Holes in the valence band of BaZrWO6 [P-31c, trigonal] was studied in r²SCAN + spin-orbit coupling, where its thermopower S with 1e+18 carriers/cm³ at 600 K equals 680 μV/K, its thermopower S with 1e+19 carriers/cm³ at 600 K equals 482 μV/K, its thermopower S with 1e+20 carriers/cm³ at 600 K equals 292 μV/K and its thermopower S with 1e+21 carriers/cm³ at 600 K equals 138 μV/K.
Electrons in CaCO3 [P321] was studied in HSE06 + spin-orbit coupling, where its thermopower S with 1e+18 carriers/cm³ at 600 K equals -667 μV/K, its thermopower S with 1e+19 carriers/cm³ at 600 K equals -469 μV/K, its thermopower S with 1e+20 carriers/cm³ at 600 K equals -278 μV/K and its thermopower S with 1e+21 carriers/cm³ at 600 K equals -123 μV/K.
Within HSE06 + spin-orbit coupling, electrons in Ag2Te4O11 [P-1] is found to have a thermopower S with 1e+18 carriers/cm³ at 600 K of -641 μV/K, a thermopower S with 1e+19 carriers/cm³ at 600 K of -444 μV/K, a thermopower S with 1e+20 carriers/cm³ at 600 K of -256 μV/K and a thermopower S with 1e+21 carriers/cm³ at 600 K of -86 μV/K.
Holes in Ag6TaVS8 [P-4m2] was studied in r²SCAN + spin-orbit coupling (remark: The undoped crystal's own electrons and holes change the coefficient by 10 μV/K or more up to 10¹⁸ per cm³ at 900 K, and the second set's often at heavier doping and lower temperature too. Those values hang on the gap, and on giving electrons and holes the same relaxation time. r2SCAN usually makes a gap too narrow. HSE06 gives these bands a gap of 1.84 eV), where its thermopower S with 1e+18 carriers/cm³ at 600 K equals 679 μV/K, its thermopower S with 1e+19 carriers/cm³ at 600 K equals 482 μV/K, its thermopower S with 1e+20 carriers/cm³ at 600 K equals 291 μV/K and its thermopower S with 1e+21 carriers/cm³ at 600 K equals 120 μV/K.
Within r²SCAN + spin-orbit coupling, holes in the valence band of BaSrCaWO6 [P-1, triclinic] (remark: The holes are so heavy that they may hop rather than move in bands, which the calculation assumes) is found to have a thermopower S with 1e+18 carriers/cm³ at 600 K of 863 μV/K, a thermopower S with 1e+19 carriers/cm³ at 600 K of 664 μV/K, a thermopower S with 1e+20 carriers/cm³ at 600 K of 466 μV/K and a thermopower S with 1e+21 carriers/cm³ at 600 K of 268 μV/K.
Within r²SCAN + spin-orbit coupling, holes in the valence band of Hf2TiPd4As4 [Pm, monoclinic] (remark: The undoped crystal's own electrons and holes change the coefficient by 10 μV/K or more up to 10²⁰ per cm³ at 300 K, up to 10²¹ at 600 K and up to 10²¹ at 900 K, and the second set's often at heavier doping and lower temperature too. Those values hang on the overlap, and on giving electrons and holes the same relaxation time. r2SCAN can close a real gap. HSE06 gives these bands no gap) is found to have a thermopower S with 1e+18 carriers/cm³ at 600 K of 21 μV/K, a thermopower S with 1e+19 carriers/cm³ at 600 K of 22 μV/K, a thermopower S with 1e+20 carriers/cm³ at 600 K of 34 μV/K and a thermopower S with 1e+21 carriers/cm³ at 600 K of 56 μV/K.
Electron transport in BiAlBr6 [P-1, triclinic] was studied in HSE06 + spin-orbit coupling, where its thermopower S with 1e+18 carriers/cm³ at 600 K equals -661 μV/K, its thermopower S with 1e+19 carriers/cm³ at 600 K equals -462 μV/K, its thermopower S with 1e+20 carriers/cm³ at 600 K equals -264 μV/K and its thermopower S with 1e+21 carriers/cm³ at 600 K equals -60 μV/K.
Within HSE06 + spin-orbit coupling, electrons in Cs2HgSe2 [Pbam] is found to have a thermopower S with 1e+18 carriers/cm³ at 600 K of -514 μV/K, a thermopower S with 1e+19 carriers/cm³ at 600 K of -320 μV/K, a thermopower S with 1e+20 carriers/cm³ at 600 K of -155 μV/K and a thermopower S with 1e+21 carriers/cm³ at 600 K of -75 μV/K.
Within r²SCAN + spin-orbit coupling, electrons in BaTaVO6 [P3] (remark: The electrons are so heavy that they may hop rather than move in bands, which the calculation assumes) is found to have a thermopower S with 1e+18 carriers/cm³ at 600 K of -854 μV/K, a thermopower S with 1e+19 carriers/cm³ at 600 K of -655 μV/K, a thermopower S with 1e+20 carriers/cm³ at 600 K of -457 μV/K and a thermopower S with 1e+21 carriers/cm³ at 600 K of -259 μV/K.
Within HSE06 + spin-orbit coupling, holes in the valence band of GaAl3P4 [P-43m, cubic] is found to have a thermopower S with 1e+18 carriers/cm³ at 600 K of 669 μV/K, a thermopower S with 1e+19 carriers/cm³ at 600 K of 471 μV/K, a thermopower S with 1e+20 carriers/cm³ at 600 K of 277 μV/K and a thermopower S with 1e+21 carriers/cm³ at 600 K of 107 μV/K.
Within r²SCAN + spin-orbit coupling, electron transport in Be2Sn2As3P [C2, monoclinic] (remark: The undoped crystal's own electrons and holes change the coefficient by 10 μV/K or more up to 10¹⁸ per cm³ at 900 K, and the second set's often at heavier doping and lower temperature too. Those values hang on the gap, and on giving electrons and holes the same relaxation time. r2SCAN usually makes a gap too narrow. HSE06 gives these bands a gap of 1.26 eV) is found to have a thermopower S with 1e+18 carriers/cm³ at 600 K of -546 μV/K, a thermopower S with 1e+19 carriers/cm³ at 600 K of -350 μV/K, a thermopower S with 1e+20 carriers/cm³ at 600 K of -174 μV/K and a thermopower S with 1e+21 carriers/cm³ at 600 K of -94 μV/K.
Within r²SCAN + spin-orbit coupling, electrons in LaYCrN4 [P21/m] is found to have a thermopower S with 1e+18 carriers/cm³ at 600 K of -688 μV/K, a thermopower S with 1e+19 carriers/cm³ at 600 K of -490 μV/K, a thermopower S with 1e+20 carriers/cm³ at 600 K of -292 μV/K and a thermopower S with 1e+21 carriers/cm³ at 600 K of -104 μV/K.
Within r²SCAN + spin-orbit coupling, holes in the valence band of La3AlS6 [Cmc21, orthorhombic] is found to have a thermopower S with 1e+18 carriers/cm³ at 600 K of 656 μV/K, a thermopower S with 1e+19 carriers/cm³ at 600 K of 458 μV/K, a thermopower S with 1e+20 carriers/cm³ at 600 K of 262 μV/K and a thermopower S with 1e+21 carriers/cm³ at 600 K of 85 μV/K.
Electron transport in Ca3ZnO4 [P4/mmm, tetragonal] was studied in HSE06 + spin-orbit coupling, where its thermopower S with 1e+18 carriers/cm³ at 600 K equals -466 μV/K, its thermopower S with 1e+19 carriers/cm³ at 600 K equals -272 μV/K and its thermopower S with 1e+20 carriers/cm³ at 600 K equals -106 μV/K.
Within r²SCAN + spin-orbit coupling, electron transport in ThAu2Si2 [I4/mmm, tetragonal] (remark: The undoped crystal's own electrons and holes change the coefficient by 10 μV/K or more up to 10²¹ per cm³ at 300 K, up to 10²¹ at 600 K and up to 10²¹ at 900 K, and the second set's often at heavier doping and lower temperature too. Those values, of which some even have their sign reversed, hang on the overlap, and on giving electrons and holes the same relaxation time. r2SCAN can close a real gap) is found to have a thermopower S with 1e+18 carriers/cm³ at 600 K of 4 μV/K, a thermopower S with 1e+19 carriers/cm³ at 600 K of 4 μV/K, a thermopower S with 1e+20 carriers/cm³ at 600 K of 4 μV/K and a thermopower S with 1e+21 carriers/cm³ at 600 K of 6 μV/K.
Electrons in InAsSe [Pnma] was studied in HSE06 + spin-orbit coupling, where its thermopower S with 1e+18 carriers/cm³ at 600 K equals -460 μV/K, its thermopower S with 1e+19 carriers/cm³ at 600 K equals -266 μV/K and its thermopower S with 1e+20 carriers/cm³ at 600 K equals -104 μV/K.
Within HSE06 + spin-orbit coupling, holes in the valence band of Cd2SnSiP4 [I-4, tetragonal] is found to have a thermopower S with 1e+18 carriers/cm³ at 600 K of 662 μV/K, a thermopower S with 1e+19 carriers/cm³ at 600 K of 464 μV/K, a thermopower S with 1e+20 carriers/cm³ at 600 K of 274 μV/K and a thermopower S with 1e+21 carriers/cm³ at 600 K of 116 μV/K.
Holes in NaNdSe2 [R-3m] was studied in hybrid DFT (HSE06), where its thermopower S with 1e+18 carriers/cm³ at 600 K equals 697 μV/K, its thermopower S with 1e+19 carriers/cm³ at 600 K equals 499 μV/K, its thermopower S with 1e+20 carriers/cm³ at 600 K equals 302 μV/K and its thermopower S with 1e+21 carriers/cm³ at 600 K equals 124 μV/K.
Holes in the valence band of Ag2ZnIn2S5 [Cm, monoclinic] was studied in r²SCAN + spin-orbit coupling (remark: The undoped crystal's own electrons and holes change the coefficient by 10 μV/K or more up to 10¹⁸ per cm³ at 600 K and up to 10¹⁹ at 900 K, and the second set's often at heavier doping and lower temperature too. Those values, of which some even have their sign reversed, hang on the gap, and on giving electrons and holes the same relaxation time. r2SCAN usually makes a gap too narrow. HSE06 gives these bands a gap of 1.25 eV), where its thermopower S with 1e+18 carriers/cm³ at 600 K equals 558 μV/K, its thermopower S with 1e+19 carriers/cm³ at 600 K equals 402 μV/K, its thermopower S with 1e+20 carriers/cm³ at 600 K equals 207 μV/K and its thermopower S with 1e+21 carriers/cm³ at 600 K equals 50 μV/K.
Electrons in CoAsO4 [I41md] was studied in r²SCAN+U + spin-orbit coupling, where its thermopower S with 1e+18 carriers/cm³ at 600 K equals -713 μV/K, its thermopower S with 1e+19 carriers/cm³ at 600 K equals -516 μV/K, its thermopower S with 1e+20 carriers/cm³ at 600 K equals -327 μV/K and its thermopower S with 1e+21 carriers/cm³ at 600 K equals -174 μV/K.
Within r²SCAN + spin-orbit coupling, holes in the valence band of Ca2OTe [P4/nmm, tetragonal] is found to have a thermopower S with 1e+18 carriers/cm³ at 600 K of 630 μV/K, a thermopower S with 1e+19 carriers/cm³ at 600 K of 432 μV/K, a thermopower S with 1e+20 carriers/cm³ at 600 K of 237 μV/K and a thermopower S with 1e+21 carriers/cm³ at 600 K of 76 μV/K.
Holes in Sn2WO5 [P21/c] was studied in hybrid DFT (HSE06), where its thermopower S with 1e+18 carriers/cm³ at 600 K equals 747 μV/K, its thermopower S with 1e+19 carriers/cm³ at 600 K equals 548 μV/K, its thermopower S with 1e+20 carriers/cm³ at 600 K equals 350 μV/K and its thermopower S with 1e+21 carriers/cm³ at 600 K equals 154 μV/K.
Holes in In2O3 [Pbcn] was studied in HSE06 + spin-orbit coupling, where its thermopower S with 1e+18 carriers/cm³ at 600 K equals 889 μV/K, its thermopower S with 1e+19 carriers/cm³ at 600 K equals 691 μV/K, its thermopower S with 1e+20 carriers/cm³ at 600 K equals 493 μV/K and its thermopower S with 1e+21 carriers/cm³ at 600 K equals 295 μV/K.
Holes in the valence band of Ag2CdGeO4 [I-4, tetragonal] was studied in HSE06 + spin-orbit coupling, where its thermopower S with 1e+18 carriers/cm³ at 600 K equals 621 μV/K, its thermopower S with 1e+19 carriers/cm³ at 600 K equals 425 μV/K, its thermopower S with 1e+20 carriers/cm³ at 600 K equals 233 μV/K and its thermopower S with 1e+21 carriers/cm³ at 600 K equals 84 μV/K.